Relaxed structures from a DFT study of Cl on Sb's site in Al4Sb3As (P-43m)

They can include metastable forms and reference structures, such as a clean host or a free molecule. Learned potentials proposed many of the starting structures, and made any amorphous part.

A periodic cell (Al24As6ClSb17, charge -2), relaxed in DD-RSH-CAM:
48
Lattice="-6.0351 -6.0351 6.0351 -6.0351 6.0351 6.0351 -6.0351 0 -12.0703" pbc="T T T"
Al -7.502 -1.38 -10.565
Sb -8.861 0.223 -8.896
Al -7.032 1.948 -7.312
Sb -9.091 -2.945 -6.031
As -6.028 0.03 -5.966
As -12.058 0.057 -6.033
Sb -9.075 3.028 -5.969
Al -10.445 -4.913 -4.888
Al -7.57 -1.353 -4.517
Al -10.586 1.415 -4.534
Al -13.081 -1.28 -4.118
Cl -12.138 -4.002 -3.87
Sb -6.075 -3.006 -3.045
Sb -2.978 0.036 -2.978
Sb -12.098 3.003 -3.012
Sb -6.006 2.989 -2.978
Sb -9.288 -0.191 -2.864
Al -11.648 -1.774 -1.791
Al -4.602 -1.447 -1.468
Al -7.562 1.368 -1.503
Al -7.546 -4.497 -1.385
Al -13.6 1.488 -1.421
Al -10.679 4.589 -1.411
Sb -9.268 -2.888 -0.191
As -12.165 0.013 -0.004
As -6.036 0.002 -0.012
Sb -9.058 3.011 -0.006
Al -7.58 -1.483 1.349
Al -10.538 -4.554 1.437
Al -10.66 1.429 1.424
Al -4.453 1.407 1.409
Al -13.521 -1.441 1.505
Al -7.477 4.589 1.459
Sb -6.022 2.913 2.922
Sb -6.058 -2.922 3.012
Sb -9.086 -0.023 3.013
Sb -15.078 -0.019 3.08
Al -4.542 -1.316 4.542
Al -4.554 4.454 4.471
Al -7.462 -4.511 4.647
Al -7.505 1.455 4.588
Al -10.556 -1.505 4.683
As -6.03 5.851 5.848
As -12.088 0.014 6.026
Sb -9.06 3.051 6.059
Sb -8.845 -2.868 6.262
Al -10.68 1.493 7.488
Sb -9.113 0.048 9.037

A periodic cell (Al24As6ClSb17, charge +2), relaxed in HSE06:
48
Lattice="-6.0351 -6.0351 6.0351 -6.0351 6.0351 6.0351 -6.0351 0 -12.0703" pbc="T T T"
Al -7.468 1.379 -7.501
Al -10.623 4.585 -7.479
Sb -8.977 3.045 -6.089
Sb -9.132 -2.994 -5.984
As -6.012 0.013 -6.037
Al -10.645 -4.656 -4.57
Al -7.486 -1.446 -4.6
Al -10.605 1.518 -4.611
Al -4.607 1.468 -4.551
Sb -9.059 0.039 -3.068
Cl -12.078 -3.41 -3.025
Sb -6.033 -2.967 -3.016
Sb -15.086 0.04 -2.97
Sb -3.017 0.019 -3.022
Sb -12.071 3.055 -3.018
Al -4.58 -1.416 -1.444
Al -13.534 1.524 -1.434
Al -7.489 1.47 -1.431
Al -10.611 4.578 -1.434
Al -10.411 -1.176 -1.197
Sb -9.057 -3.043 0.013
As -6.034 0.023 -0.002
As -0.023 0.01 -0.004
As -12.117 0.07 0.04
Sb -9.049 3.031 0.01
Al -7.481 -1.422 1.44
Al -7.489 4.619 1.438
Al -13.518 -1.435 1.476
Al -10.605 1.497 1.49
Al -4.615 1.477 1.466
Sb -12.078 -2.995 3.039
Sb -6.028 -2.995 2.991
Sb -15.097 0.01 3.047
Sb -9.055 0.001 3.016
Sb -3.008 0.017 2.978
Sb -6.042 3.061 3.011
Al -7.461 -4.568 4.545
Al -4.579 -1.436 4.55
Al -7.499 1.489 4.547
Al -10.627 -1.421 4.592
Al -13.494 1.478 4.562
Sb -9.05 -3.045 6.016
As -12.073 0.025 6.031
As -5.99 0.061 5.989
Sb -9.055 3.029 6.02
Al -7.697 -1.181 7.232
Al -10.621 1.471 7.461
Al -7.494 4.577 7.466

A periodic cell (Al24As6ClSb17, charge +2), relaxed in DD-RSH-CAM:
48
Lattice="-6.0351 -6.0351 6.0351 -6.0351 6.0351 6.0351 -6.0351 0 -12.0703" pbc="T T T"
Al -7.461 1.387 -7.507
Al -10.624 4.589 -7.473
Sb -8.978 3.046 -6.09
Sb -9.131 -2.994 -5.983
As -6.009 0.016 -6.041
Al -10.652 -4.647 -4.563
Al -7.485 -1.44 -4.606
Al -10.605 1.516 -4.612
Al -4.608 1.468 -4.552
Sb -9.059 0.037 -3.068
Cl -12.079 -3.406 -3.024
Sb -6.036 -2.964 -3.018
Sb -15.086 0.038 -2.97
Sb -3.017 0.019 -3.022
Sb -12.071 3.054 -3.018
Al -4.581 -1.416 -1.443
Al -13.534 1.522 -1.433
Al -7.489 1.468 -1.431
Al -10.61 4.578 -1.434
Al -10.422 -1.185 -1.206
Sb -9.059 -3.044 0.009
As -6.036 0.021 -0.003
As -0.025 0.014 0.001
As -12.119 0.07 0.039
Sb -9.05 3.029 0.012
Al -7.482 -1.423 1.437
Al -7.487 4.619 1.438
Al -13.52 -1.433 1.475
Al -10.608 1.495 1.49
Al -4.617 1.476 1.464
Sb -12.079 -2.995 3.038
Sb -6.027 -2.993 2.992
Sb -15.099 0.013 3.047
Sb -9.055 -0.003 3.016
Sb -3.007 0.02 2.978
Sb -6.039 3.063 3.013
Al -7.46 -4.568 4.546
Al -7.498 1.487 4.548
Al -10.627 -1.423 4.595
Al -4.577 -1.433 4.552
Al -13.492 1.477 4.562
Sb -9.048 -3.046 6.019
As -12.072 0.024 6.032
As -5.99 0.06 5.99
Sb -9.056 3.027 6.02
Al -7.686 -1.191 7.242
Al -10.621 1.469 7.462
Al -7.495 4.577 7.466

A periodic cell (Al24As6ClSb17, charge +1, atomic moments summing to 0.3 μB), relaxed in r2SCAN+rVV10 with forces of up to 0.14 eV/Å left:
48
Lattice="-6.0351 -6.0351 6.0351 -6.0351 6.0351 6.0351 -6.0351 0 -12.0703" pbc="T T T"
Al -7.464 -1.429 -10.62
Sb -8.905 0.144 -9.04
Al -10.532 -1.378 -7.559
Al -7.381 1.523 -7.306
Sb -9.011 -2.979 -6.101
Sb -9.054 3.06 -5.988
As -6.021 -0.023 -5.948
Al -10.599 -4.59 -4.776
Al -10.606 1.434 -4.561
Al -7.507 -1.466 -4.529
Al -4.6 1.458 -4.523
Cl -12.062 -3.007 -3.732
Sb -6.021 -3.01 -2.982
Sb -14.982 -0.091 -3.033
Sb -9.168 -0.11 -2.961
Sb -3.004 -0.008 -3.004
Sb -12.055 3.032 -3.03
Sb -6.107 3.019 -2.997
Al -13.485 1.445 -1.474
Al -4.575 -1.438 -1.419
Al -7.533 1.397 -1.442
Al -10.638 4.592 -1.415
Al -10.726 -1.504 -1.258
As -6.023 0.013 0.01
Sb -9.046 3.023 -0.005
Sb -9.051 -3.038 0.066
As -12.12 0.042 0.076
Al -4.56 1.461 1.448
Al -7.478 4.597 1.434
Al -13.586 -1.375 1.523
Al -7.451 -1.435 1.462
Al -10.602 1.475 1.473
Sb -5.952 -3.013 3
Sb -9.049 -0.006 3.024
Sb -6.037 3.013 2.99
Sb -15.2 0.11 3.057
Al -7.446 -4.574 4.535
Al -4.57 4.556 4.549
Al -10.656 -1.44 4.57
Al -13.518 1.475 4.609
Al -7.484 1.471 4.577
Sb -9.06 -3.04 5.961
As -12.068 0.012 6.037
As -5.968 0.034 5.969
Sb -9.037 3.028 6.055
Al -7.467 -1.425 7.271
Al -10.557 1.399 7.481
As -12.068 -0.018 12.011
